Computed values

We ran MS1 on GaScTa in P4/nmm, #129 and found that its DOS near EF (about ±0.4 eV) is 0.631 states/eV per atom.
When a zinc dopant on a nickel site (4-fold site) in B3Ni5 in Fmmm, #69 (1-in-20 replacement) is calculated with BEEF-vdW, the DOS near EF (about ±0.4 eV) is 0.488 states/eV per atom.
We ran AM05 on PtSi4Ti3 in Pm, #6 and found that its DOS near EF (about ±0.4 eV) is 0.624 states/eV per atom.
When S substituting for C (site 1 of 4) in Hf5ZrC4N2 in P3m1 (1 in 16) is calculated with r2SCAN+SOC, the DOS near EF (about ±0.4 eV) is 0.188 states/eV per atom.
We ran AM05 on a copper dopant on a zinc site in Rh2Sn4Zn in R-3m, #166 (1-in-4 replacement) and found that its DOS near EF (about ±0.4 eV) is 0.434 states/eV per atom.
When a tungsten dopant on a platinum site in fct CoPt (1-in-16 replacement) is calculated with r2SCAN, the DOS near EF (about ±0.4 eV) is 0.872 states/eV per atom, the spin polarization near the Fermi level is -56.13 %, the M_tot per cell is 35.78 μ_B and the largest local spin magnetic moment μ_spin is 2.140 μ_B.
When a zirconium dopant on an yttrium site in CuPt3Y2 in P63/mmc, #194 (1-in-12 replacement) is calculated with r2SCAN, the DOS near EF (about ±0.4 eV) is 0.427 states/eV per atom.
We ran BEEF-vdW on a mercury dopant on a gold site in Au2CuTi in P4/mmm, #123 (1-in-16 replacement) and found that its DOS near EF (about ±0.4 eV) is 0.650 states/eV per atom, its spin polarization near the Fermi level is 12.67 %, its M_tot per cell is 6.855 μ_B and its largest local spin magnetic moment μ_spin is 0.647 μ_B.
When Ir2Si2Sr in I4/mmm, #139 is calculated with optB88-vdW, the DOS near EF (about ±0.4 eV) is 0.276 states/eV per atom.
When AuGa4Pt3Sr2 in C222, #21 is calculated with r2SCAN, the DOS near EF (about ±0.4 eV) is 0.463 states/eV per atom.
When a zinc dopant on a silicon site (site 2 of 4) in NiPd3Si4 in Pm, #6 (1-in-16 replacement) is calculated with r2SCAN, the DOS near EF (about ±0.4 eV) is 0.258 states/eV per atom.
We ran OFR2 on Ga substituting for Al in MnAl12 in Im-3 (1 in 24) and found that its DOS near EF (about ±0.4 eV) is 0.308 states/eV per atom.
We ran PBEsol on In7Mg in Fm-3m, #225 (remark: doubtful) and found that its DOS near EF (about ±0.4 eV) is 0.512 states/eV per atom.
We ran HSE06 on AsLa2Pd4Sb3 in P-4m2, #115 and found that its DOS near EF (about ±0.4 eV) is 0.295 states/eV per atom.
When Y substituting for La in LaZnAl in P4/nmm (12.5% Y) is calculated with r2SCAN, the DOS near EF (about ±0.4 eV) is 0.708 states/eV per atom.
When a neutral Pt-on-Ag antisite in Pt2AgGa2 in P4/mbm (30-atom cell) is calculated with r2SCAN+SOC, the DOS near EF (about ±0.4 eV) is 0.221 states/eV per atom.
We ran HSE06 on Ba3Mg8Sr in R3m, #160 and found that its DOS near EF (about ±0.4 eV) is 0.755 states/eV per atom.
When a phosphorus dopant on a germanium site (next to 1 Ge, 1 Si and 2 Sn) in Ge2SiSn2 in Cm, #8 (P doping level: 12.5%) is calculated with r2SCAN+rVV10, the DOS near EF (about ±0.4 eV) is 0.235 states/eV per atom.
When the neutral sulfur self-interstitial in HfSTe in P21/m, #11 (24-site supercell) is calculated with rVV10, the DOS near EF (about ±0.4 eV) is 0.128 states/eV per atom.
When the neutral aluminum vacancy in AlIn2MgSr in I-4m2, #119 (25-site supercell) is calculated with LDA, the DOS near EF (about ±0.4 eV) is 0.405 states/eV per atom.
When Mo3PtS4Te4 in R3m, #160 is calculated with WC, the DOS near EF (about ±0.4 eV) is 0.365 states/eV per atom.
We ran LDA on neutral copper on the niobium site in Cu2Nb in P63/mmc, #194 (36-site supercell) and found that its DOS near EF (about ±0.4 eV) is 1.019 states/eV per atom.
We ran HSE06 on neutral niobium on the aluminum site (site 3 of 6) in Al6NbNi3Ta2 in Cm, #8 (36-site supercell) and found that its DOS near EF (about ±0.4 eV) is 0.467 states/eV per atom.
We ran SOGGA11 on D019 Co3W and found that its DOS near EF (about ±0.4 eV) is 0.886 states/eV per atom, its spin polarization near the Fermi level is -2.06 % and its largest local spin magnetic moment μ_spin is 0.157 μ_B.
When a phosphorus dopant on a sulfur site (site 2 of 5) in Nb2S5Te3W2 in Cm, #8 (1-in-10 replacement) is calculated with HSE06+D3(BJ) (remark: doubtful: the cells may differ in a second way, such as a distortion that only some of them made, so their differences needn't come from the stated change), the DOS near EF (about ±0.4 eV) is 0.323 states/eV per atom.
We ran HSEsol on Sn substituting for Ge in Y5Ge3 in P63/mcm (1 in 12) and found that its DOS near EF (about ±0.4 eV) is 0.418 states/eV per atom.
We ran r2SCAN on L10 RhV and found that its DOS near EF (about ±0.4 eV) is 1.041 states/eV per atom.
We ran r2SCAN on a zinc dopant on a copper site in CuHf4Pd in Cmmm, #65 (1-in-6 replacement) and found that its DOS near EF (about ±0.4 eV) is 0.581 states/eV per atom.
We ran PBEsol on Ge6MnNi4 in I-42m, #121 and found that its DOS near EF (about ±0.4 eV) is 0.487 states/eV per atom, its spin polarization near the Fermi level is -15.46 % and its largest local spin magnetic moment μ_spin is 3.753 μ_B.
We ran optB88-vdW on Ni3PtSb4Sr2 in P-4m2, #115 and found that its DOS near EF (about ±0.4 eV) is 0.566 states/eV per atom.
We ran LDA on the neutral antimony vacancy (site 1 of 5) in As3Ga8Sb5 in Pm, #6 (32-site supercell) (remark: doubtful: a label or description may not fit the structure that was computed) and found that its DOS near EF (about ±0.4 eV) is 0.230 states/eV per atom.
When NbW2Al in Immm is calculated with r2SCAN, the DOS near EF (about ±0.4 eV) is 0.857 states/eV per atom, the modulus of rigidity (Hill average) is 52.67 GPa, the E_VRH is 146.4 GPa, the Hill-averaged Poisson ratio is 0.390, the vL (polycrystal) is 4.809 km/s and the transverse sound velocity vt of the polycrystalline aggregate is 2.042 km/s.